Task: estimate the PBE0-D3(BJ) on a saddle from the learned potential OrbMol-v2 result for the gas-phase oxidative addition RhCl3 + H2 → RhH2Cl3 (remark: not checked against measurements; DFT didn't confirm this saddle; a ground state's spin is unsure; a far lower saddle may exist).
Answer: relative electronic energy of the singlet TS for step 1 of 2 (separated reactants taken as zero) -3.1 kJ mol⁻¹

Task: estimate the r²SCAN (VASP) result for Ta_Ru at the (111) intrinsic stacking fault in Ru (ruthenium) (Fm-3m, no. 225).
Answer: net atomic charge of Ta from Bader analysis, site nearest the fault plane 1.4 e, minimum Ta–Ru separation for the site nearest the fault plane 2.659 Å, off-site shift Δr(Ta) at the site closest to the fault 0.02 Å, Bader charge of Ta far from the fault 1.4 e, distance from Ta to its nearest Ru neighbor in the bulk-like region far from the fault 2.713 Å and off-site shift Δr(Ta) at a site remote from the fault 0.00 Å

Task: estimate the r²SCAN ΔSCF on r²SCAN+rVV10 geometries result for a surface Si atom (bonded to 3 Co and 2 Si, and to Cl of the adsorbate; level with the adsorbate-free surface's top heavy atom) beside reacted Cl2 (split into 2 × Cl (on Co and Si)) on bare CoSi2(111) slab whose topmost trilayer is Si–Co–Si (surface coverage 0.91 nm⁻²) (remark: its lab check passed, but had no case like this; other products may be lower).
Answer: Si 2p3/2 core-electron binding energy (CEBE) from E_F on a scale anchored to one measured line 99.45 eV, silicon 2p3/2 core-electron binding energy shift (ΔCEBE) from the same level in the substrate 0.06 eV, Si 2p3/2 initial-state shift vs. the substrate line 0.19 eV and final-state (screening) contribution to the Si 2p3/2 binding energy shift from the substrate line -0.13 eV

Q: What does binary-encounter-Bethe (BEB) theory on Hartree-Fock orbitals with an ωB97M-V threshold give for gaseous TaCl3(NMe2) (name: trichloro(dimethylamido)tantalum) (remark: not checked against measurements; Hartree-Fock's electronic state may differ from DFT's)?
A: The Maxwellian-averaged ionization rate coefficient at an electron temperature of 2 eV is 6.1e-16 m³/s, the Maxwellian-averaged ionization rate coefficient at an electron temperature of 3 eV is 4.2e-15 m³/s, the Maxwellian-averaged ionization rate coefficient at an electron temperature of 5 eV is 2.6e-14 m³/s and the Maxwellian-averaged ionization rate coefficient at an electron temperature of 10 eV is 1.4e-13 m³/s.

Task: estimate the r²SCAN + Landauer transport result for the bcc W(110) / 4 atomic planes of hcp Ti(0001) / hcp Ru(0001) junction (lowest layer named first, shared in-plane supercell holding 10:9:12 surface cells, peak strain 3.8%, angle between close-packed rows across the lower interface 0°, across the upper 29°) (remark: this method missed its lab check on sharp joins of pure metals; an idealized interface).
Answer: ASR (area-specific resistance) 3.24 fΩ m², mean electron reflection probability for incidence from the lower W 69.7 %, electron reflection coefficient R (mean), top Ru side incidence 86.1 % and areal Landauer conductance 0.2401 ×10¹⁵ S/m²

Q: What does harmonic transition-state theory on optB88-vdW//rev-vdW-DF2 give for the reaction CH* → C* + H* on Al-terminated γ-TiAl(110) (remark: the same calculation in rev-vdW-DF2 missed its lab check on barriers)?
A: The log10(k_1/s⁻¹), forward step, T = 200 °C is 1.6, the log10(k_1/s⁻¹), forward step, T = 300 °C is 3.6, the log10(k_1/s⁻¹), forward step, T = 400 °C is 5.0 and the log10 k_b (s⁻¹ per site, unit coverages) at 300 °C is 3.0.

Q: What does r²SCAN-D4//ωB97X-D3(BJ) give for dissociative electron capture by gaseous SnBrI3 to give SnI3 + Br⁻ (remark: not checked against measurements)?
A: The 0 K thermochemical threshold energy is -0.53 eV.

Task: estimate the HSE06 result for interstitial Pt in alpha-quartz SiO2 (P3221) (net spin 1 μB at charge +1 and 0 μB at charge 0).
Answer: (+/0) defect level above the top of the valence band 3.61 eV and (+/0) defect level below the bottom of the conduction band 4.21 eV